crystal & space group & system & method & net magnetization [μB/atom] \\
\hline
W₂MnPtNi₂ & P4mm, #99 & under biaxial strain of +1.6% in the (100) plane, other dimensions fixed & DFT-r2SCAN & 0.00 \\
LaCe₂SnO & P4/mmm, #123 & - & DFT-PBEsol & 0.31 \\
MnAl & Pm3̄m, #221 & ↑↑↓↓ & DFT-HSE06 & 0.00 \\
Co₈Pt₃ & C2/m, #12 & - & DFT-PBEsol & 1.34 \\
Ba₂FeCoO₆ & Fm3̄m, #225 & - & DFT (LDA) & 0.62 \\
CrPSe3 & C2/m & - & DFT (LDA) & 0.55 \\
PbSrCrSnO₆ & F4̄3m, #216 & - & GAM & 0.20 \\
CrRh₂Ni₉ & P4/mmm, #123 & - & DFT-PBEsol & 0.25 \\